DFT results

Formula & Symmetry & Method & VB1–VB2 splitting [eV] \\
\hline
C6H5N3O4 & P-1, no. 2 & r²SCAN+rVV10 & 0.07 \\
phase II PCl5 & - & r²SCAN+rVV10 & 0.09 \\
BaPt(AsO4)2 & C2/m & r²SCAN & 0.84 \\
BaPtO3 & P63cm, no. 185 & r²SCAN & 0.00 \\
Li2PbTiO4 & Pmn21 & r²SCAN & 0.00 \\
TlTmCdCl6 & P-31c, no. 163 & r²SCAN+rVV10 & 0.33 \\
C6H4CaN2O5 & P21/c, no. 14 & r²SCAN+rVV10 & 0.00 \\
RbK2Ag3P2 & R-3m, no. 166 & r²SCAN+rVV10 & 0.00 \\